Q: What does r2SCAN meta-GGA give for triclinic Ba$_2$Zn$_7$F$_{18}$ (P$\bar{1}$, triclinic) (at 300 K)?
A: The a-axis lattice thermal conductivity is 1.8 W/mK, the lattice thermal conductivity along the b axis is 1.9 W/mK and the κ$_{ph}$ ∥ c is 1.8 W/mK.

Task: estimate the r2SCAN+rVV10 result for Sr4OI6 (P63mc).
Answer: highest phonon frequency ω$_{max}$ 369 1/cm, highest longitudinal-optic mode frequency at the Brillouin zone centre 369 1/cm, DOS-weighted average phonon frequency ω$_{av}$ 108 1/cm, Debye temperature from the mean lattice vibrational frequency 207 K, largest phonon band gap 149 1/cm and zero-point vibrational energy (ZPVE) 20.1 meV atom⁻¹

Task: estimate the r2SCAN meta-GGA result for monoclinic BaMg$_2$Ga$_2$N$_4$ (Cm, monoclinic).
Answer: Ba root mean square displacement (1D RMSD) at 0 K 0.036 Å, Mg root mean square displacement (1D RMSD) at 0 K 0.050 Å, Ga root mean square displacement (1D RMSD) at 0 K 0.036 Å and N root mean square displacement (1D RMSD) at 0 K 0.054 Å

Q: What does r2SCAN+rVV10 give for orthorhombic lanthanum yttrium sulfide (LaYS$_3$) (Pnma, orthorhombic) (at 300 K)?
A: The κ$_{ph}$ is 1.3 W/mK, the κ$_{lat}$ without phonon-isotope scattering is 1.3 W/mK, the lattice thermal conductivity including grain-boundary scattering (100 nm grains) is 1.1 W/mK, the lattice component of thermal diffusivity is 0.86 mm²/s, the volumetric specific heat at constant volume is 1.53 MJ/(m³ K) and the anharmonic phonon linewidth as a percentage of phonon frequency (weighted by heat capacity) is 3.1.

Task: estimate the r2SCAN meta-GGA result for C40 tungsten disilicide.
Answer: coefficient of thermal expansion (CTE) in the a direction at room temperature 8.4 ×10⁻⁶ K⁻¹, thermal expansion coefficient along the b axis at room temperature 8.4 ×10⁻⁶ K⁻¹ and axial thermal expansivity α$_c$ at room temperature 4.4 ×10⁻⁶ K⁻¹
Experimentally, WSi2 (I4/mmm) has a linear thermal expansion coefficient of 11.3 10⁻⁶/K (along c). Experimentally, WSi2 (tetragonal, I4/mmm) has a linear thermal expansion coefficient of 7.5 10⁻⁶/K (single crystal, in the basal plane, 293 to 1073 K).

Task: estimate the r2SCAN meta-GGA result for ζ-Fe2N-type ditungsten carbide.
Answer: superconducting gap Δ 1.1 meV, relative width of the superconducting gap distribution 24 %, superconducting London penetration depth 52 nm, coherence length 57 nm, electronic heat capacity coefficient renormalised by electron-phonon coupling 5.9 mJ/(K² mol of formula units) and Fermi-level density of states g(E$_F$) summed over spin 0.47 per eV per atom

Task: estimate the r2SCAN+rVV10 result for orthorhombic K$_2$SiAs$_2$ (Ibam, orthorhombic).
Answer: average vibrational frequency of the potassium atoms 108 1/cm, average vibrational frequency of the silicon atoms 330 1/cm and average vibrational frequency of the arsenic atoms 141 1/cm

Q: What does r2SCAN meta-GGA give for rhombohedral Ba$_3$YIrO$_6$ (R$\bar{3}$c, rhombohedral) (at 300 K)?
A: The lattice thermal conductivity along the a axis within a single 100 nm grain is 3.0 W/mK, the lattice thermal conductivity along the b axis within a single 100 nm grain is 3.0 W/mK and the single-grain lattice thermal conductivity κ$_l$ (c axis, 100 nm grain) is 6.1 W/mK.